LAK on r2SCAN geometries gives a Ga atom (bonded to 4 O; 3.85 Å from the defect) at interstitial H (charge +1; as a hydroxyl; nearest metals Zn at 2.3 Å, Ga at 2.4 Å, Zn at 2.8 Å, Ga at 3.0 Å and Ga at 3.1 Å) in amorphous Ga-Zn oxide (Ga:Zn = 2:1) (remark: such values missed their lab check; a learned potential made the glass) a quadrupole coupling C_Q of ⁷¹Ga of -10.2 MHz.
HSE06 on r2SCAN geometries gives a Ga atom (bonded to 4 O; 3.67 Å from the defect) at an O vacancy holding two H (charge +2; as one H on metal and a hydroxyl; the missing O was bonded to 1 In and 2 Ga; nearest metals Ga at 1.8 Å, Ga at 1.9 Å, In at 2.5 Å, Ga at 3.2 Å and Ga at 3.6 Å) in amorphous In-Ga oxide (In:Ga = 1:5) (remark: such values missed their lab check; a learned potential made the glass; the sign means little, as η is near 1) a quadrupole coupling C_Q of ⁷¹Ga of -11.7 MHz.